DFT results

In6YLa5(010) [Immm], 7.7 Å film by DFT-PBEsol → mean density of states in a window of roughly ±0.2 eV centred on EF 0.985 states/eV per atom
In4NP3, (11-20) film, about 10 Å thick by DFT (r2SCAN) → electron affinity χ 4.5 eV
Co2Cu5 [Immm], (100) surface, 3.7 Å film by DFT (r2SCAN) → mean density of states in a window of roughly ±0.2 eV centred on EF 0.413 states/eV per atom, maximum local spin moment 2.037 μB
AlB2-type hafnium diboride by r2SCAN+rVV10 → mean density of states in a window of roughly ±0.2 eV centred on EF 0.099 states/eV per atom
PtHfSi2(010) [Pmn2_1], 5.7 Å film by DFT-PBEsol (remark: doubtful) → mean density of states in a window of roughly ±0.2 eV centred on EF 0.429 states/eV per atom
ZnAlPS [R3m] by HISS → calculated lowest direct bandgap 3.558 eV, mh* (harmonic average over directions) 0.377 mₑ
stannite-type ZnCu2GeTe4, point defect In_Ge, 1 in 4 by PET-MAD-S 1.6 (machine-learned potential) → ΔE_sub -0.9 eV
Ni2Pt2W(100) [C2/m], 9.0 Å film by DFT-PBEsol → γ_surf 3.3 J m-2
OsCeSi3(100) [I4mm], 10.4 Å film by PET-OMat-S (machine-learned potential) → γ_surf 1.4 J m-2
WTa11(010) [Cmmm], 13.9 Å film by r2SCAN+SOC → work function φ 4.8 eV
MoKPO5Cl [P4/nmm], point defect Si_P, 1 in 4 by hybrid DFT (HSE06) (remark: doubtful: the result may have an error that comes from the set-up or the analysis) → maximum local spin moment 0.388 μB
Al7Ni5Ca [C2], point defect Ga_Al (next to 6 Al and 4 Ni), 1 in 14 by optPBE-vdW (remark: doubtful: it includes the strain energy of another functional's geometry) → ΔE_sub 0.3 eV
ordered Cd0.8Zn0.2S0.8Se0.2 [Imm2], point defect Hg_Cd (site 4 of 4), 1 in 12 by r2SCAN+D3(BJ)-ATM → ΔE_sub 1.2 eV
LaPTe, (010)-oriented slab, about 8 Å thick (on the ordered crystal's own axes), with Se for the outermost Te by optB88-vdW → electron affinity χ 4.1 eV
titanium trisulfide [Cmcm] by HSE06+D3 → a-axis lattice constant 4.942 Å, unit cell dimension b 17.93 Å, cell parameter along the c axis 3.379 Å, D_calc 3.196 g cm⁻³, average distance from each atom to its closest neighbor 2.227 Å, average layer spacing d_avg 8.963 Å [expt.: TiS3 (P21/m): density = 3.25 g/cm³ (x-ray)]
Ag8Sc [I4/mmm] by DFT-PBEsol → mean density of states in a window of roughly ±0.4 eV centred on EF 0.486 states/eV per atom
Ga3V5(100) [I-4m2], 9.1 Å film by N12 → mean density of states in a window of roughly ±0.2 eV centred on EF 0.941 states/eV per atom
RhPSe(001) [P2_13], 11.6 Å film by AM05 (remark: doubtful: it includes the strain energy of another functional's geometry) → γ_surf 1.2 J m-2
Y2AsTe [C2/m] by WC → mean density of states in a window of roughly ±0.4 eV centred on EF 0.379 states/eV per atom
Y2CoMnO6 [P21/c], (010) surface, 8.3 Å film by r2SCAN+rVV10 → work function φ 5.1 eV
TaZr4S10 [C2/m], 2D sheet, 2 layers by HSE06+D3(BJ) → mean density of states in a window of roughly ±0.2 eV centred on EF 0.200 states/eV per atom
Sc2LiAgHf2Se8 [Imm2] by DFT-PBEsol → E_f -1.3 eV/atom
Sc4Y(110) [I4/m], 5.2 Å film by DFT (r2SCAN) → calculated band gap Eg 0.0 eV
Ca6O5F [C2/m], point defect S_O (site 3 of 3), 1 in 15 by DFT-PBEsol → mean density of states in a window of roughly ±0.4 eV centred on EF 0.198 states/eV per atom
PdRhCa2N [P4/mmm], point defect O_N, 1 in 6 by DFT (r2SCAN) → mean density of states in a window of roughly ±0.4 eV centred on EF 0.432 states/eV per atom
AlPt2Hf2Sb(110) [I-42d], 6.6 Å film by vdW-DF-cx → work function φ 3.9 eV
AlFeMnV(110) [F-43m], 8.0 Å film by PET-OMat-S (machine-learned potential) → γ_surf 2.4 J m-2
Rh6LaSe8 [R-3], point defect B_Se (3-fold site), 1 in 16 by DFT-PBEsol → mean density of states in a window of roughly ±0.4 eV centred on EF 0.498 states/eV per atom
chalcopyrite CuAlS2 [I-42d], Pt substituting for Cu, 1 in 8 by hybrid DFT (HSE06) → calculated largest gap near EF 1.904 eV, calculated HOMO-LUMO energy gap ΔEHL 0.000 eV, total magnetization of the cell 1 μB, maximum local spin moment 0.516 μB [expt.: undoped CuAlS2 (chalcopyrite, I-42d): band gap = 3.5 eV (direct)]
paramelaconite (Cu4O3), point defect P_Cu (4-fold site), 1 in 16 by DFT-PBEsol (remark: doubtful) → ΔE_sub -1.3 eV
Ca2Hg2Zn3S7 [Cm] by DFT (r2SCAN) → E_f -1.0 eV/atom
rhombohedral Sb [R-3m], Pt substituting for Sb, 1 in 32 by hybrid DFT (HSE06) → mean density of states in a window of roughly ±0.4 eV centred on EF 0.258 states/eV per atom